Calculated properties

formula	symmetry	system	measured	theory	remark	result
Al3As2P	P3m1	-	-	PET-MAD-S 1.6 (machine-learned potential)	-	polycrystalline shear modulus in the Voigt-Reuss-Hill approximation 42.04 GPa; Young's modulus (Voigt–Reuss–Hill average) 105.4 GPa; elastic stiffness c11 135.8 GPa; elastic stiffness c12 43.41 GPa; elastic stiffness c13 34.64 GPa; elastic stiffness c33 145.5 GPa
zinc-blende Sn0.5Ge0.5	-	-	-	MACE-MPA-0 (machine-learned potential)	-	polycrystalline shear modulus in the Voigt-Reuss-Hill approximation 19.15 GPa; Young's modulus (Voigt–Reuss–Hill average) 51.19 GPa; elastic stiffness c11 69.75 GPa; elastic stiffness c12 43.33 GPa; elastic stiffness c44 24.56 GPa
Pd3Fe	Pm-3m	on the lattice of Ni3Fe	-	MACE-MPA-0 (machine-learned potential)	-	polycrystalline shear modulus in the Voigt-Reuss-Hill approximation 190.8 GPa; Young's modulus (Voigt–Reuss–Hill average) 518.2 GPa; elastic stiffness c11 776.3 GPa; elastic stiffness c12 525.2 GPa; elastic stiffness c44 252.6 GPa; Poisson's ratio (Voigt–Reuss–Hill average) 0.358
HfGeO4	Pnc2	-	-	SevenNet-0 (machine-learned potential)	doubtful: the cell is unstable against strain in DFT	polycrystalline shear modulus in the Voigt-Reuss-Hill approximation 32.65 GPa; Young's modulus (Voigt–Reuss–Hill average) 92.10 GPa; Poisson's ratio (Voigt–Reuss–Hill average) 0.410; polycrystalline P-wave velocity 5.187 km/s; polycrystalline transverse sound velocity 2.023 km/s; Debye temperature (elastic) 307.7 K
AlBNAs	P-6m2	-	-	PBE+D3(BJ)	doubtful	polycrystalline shear modulus in the Voigt-Reuss-Hill approximation 48.95 GPa; Young's modulus (Voigt–Reuss–Hill average) 122.1 GPa; elastic stiffness c11 412.6 GPa; elastic stiffness c12 151.1 GPa; elastic stiffness c13 2.78 GPa; elastic stiffness c33 33.47 GPa
Ag5CuSn2	Pmm2	-	-	PET-MAD-S 1.6 (machine-learned potential)	-	polycrystalline shear modulus in the Voigt-Reuss-Hill approximation 21.97 GPa; Young's modulus (Voigt–Reuss–Hill average) 60.55 GPa
HfTiCN	P4/mmm	-	-	PET-OMAD-S (machine-learned potential)	-	polycrystalline shear modulus in the Voigt-Reuss-Hill approximation 176.2 GPa; Young's modulus (Voigt–Reuss–Hill average) 429.1 GPa; elastic stiffness c11 500.4 GPa; elastic stiffness c12 188.7 GPa; elastic stiffness c13 94.58 GPa; elastic stiffness c33 527.8 GPa
TiCu	R-3m	-	TiCu (amorphous): Young's modulus 96.7 GPa (293 K)	PET-OMAD-S (machine-learned potential)	-	polycrystalline shear modulus in the Voigt-Reuss-Hill approximation 29.76 GPa; Young's modulus (Voigt–Reuss–Hill average) 82.18 GPa; elastic stiffness c11 163.6 GPa; elastic stiffness c12 77.00 GPa; elastic stiffness c13 85.85 GPa; elastic stiffness c33 221.8 GPa